DFT results

| formula | symmetry | system | method | remark | result |
|---|---|---|---|---|---|
| β-Si3N4 | - | B_{Si}–Al_{Si}, lowest-energy configuration for each charge state | DD-r²SCAN | the pair may not be bound; not checked against measurements | relaxation volume (charge -2, Fermi level at the valence band top) -1.8 Å³; relaxation volume (charge -2, Fermi level at the conduction band bottom) -6.3 Å³; slope of the formation energy with tensile biaxial strain in the (001) plane (charge -2, Fermi level at the valence band top) 75 meV/%; slope of the formation energy with tensile strain under uniaxial stress along [100] (charge -2, Fermi level at the valence band top, minimum over orientations) -1 meV/%; slope of the formation energy with tensile strain under uniaxial stress along [100] (charge -2, Fermi level at the valence band top, maximum over orientations) 40 meV/% |
| CdTe | - | point defect W_{Cd}, lowest-energy configuration for each charge state | DFT-HSE06 | not checked against measurements | relaxation volume (charge 0) -6.6 Å³; slope of the formation energy with tensile biaxial strain in the (001) plane (charge 0, minimum over orientations) -45 meV/%; slope of the formation energy with tensile biaxial strain in the (001) plane (charge 0, maximum over orientations) 40 meV/%; slope of the formation energy with tensile strain under uniaxial stress along [110] (charge 0, minimum over orientations) -22 meV/%; slope of the formation energy with tensile strain under uniaxial stress along [110] (charge 0, maximum over orientations) 20 meV/% |
| alpha-quartz SiO2 | P3221 | Ga on Si's site next to Mg on Si's site, in its lowest form at each charge | DD-r²SCAN | not checked against measurements | relaxation volume (charge 0) 8.3 Å³ |
| Si | - | Se_{Si}–Sb_{Si}, lowest-energy configuration for each charge state | DFT-HSE06 | - | relaxation volume (charge 0) 14.5 Å³; slope of the formation energy with tensile biaxial strain in the (001) plane (charge 0) -111 meV/%; slope of the formation energy with tensile strain under uniaxial stress along [110] (charge 0, minimum over orientations) -79 meV/%; slope of the formation energy with tensile strain under uniaxial stress along [110] (charge 0, maximum over orientations) -25 meV/% |